Simulation summary

Calculations on AgInBr2I2 in P1, no. 1 with PBEsol yield a mean clamped-ion dielectric constant of 4.233 and a long-wavelength refractive index n∞ averaged over polarisation directions of 2.057.

With PBEsol, we obtain for CaPb4Se4S in I4/m, no. 87 (remark: doubtful) a mean clamped-ion dielectric constant of 15.96 and a long-wavelength refractive index n∞ averaged over polarisation directions of 3.995.

Calculations on Sr3Al2As4 in C2/c, no. 15 (+1.5% biaxial strain in the (100) plane) with r2SCAN+D3(BJ) yield a mean clamped-ion dielectric constant of 7.970 and a long-wavelength refractive index n∞ averaged over polarisation directions of 2.823.

With LDA, we obtain for BeZn2CdSe4 in P-42m (remark: doubtful) a mean clamped-ion dielectric constant of 7.293 and a long-wavelength refractive index n∞ averaged over polarisation directions of 2.701.

With HLE16, we obtain for NiAs-type MgSe in P6_3/mmc, no. 194 a mean clamped-ion dielectric constant of 5.424, a long-wavelength refractive index n∞ averaged over polarisation directions of 2.329 and an optical anisotropy Δn (ne − no) of -0.024. As measured, MgSe (phase not stated) has a refractive index of 2.44 (at 589 nm). As measured, MgSe (rock-salt, Fm-3m) has an electronic permittivity of 5.95.

Calculations on Mg5CdS3Se3 in Pmm2, no. 25 with PBEsol yield a mean clamped-ion dielectric constant of 6.767 and a long-wavelength refractive index n∞ averaged over polarisation directions of 2.601.

With PBEsol, we obtain for TlVF6 in R-3m, no. 166 a mean clamped-ion dielectric constant of 3.124 and a long-wavelength refractive index n∞ averaged over polarisation directions of 1.767.

Calculations on GaAl3BP5 in R3m (+1% biaxial strain in the (0001) plane) with r2SCAN (remark: doubtful) yield a mean clamped-ion dielectric constant of 8.469 and a long-wavelength refractive index n∞ averaged over polarisation directions of 2.910.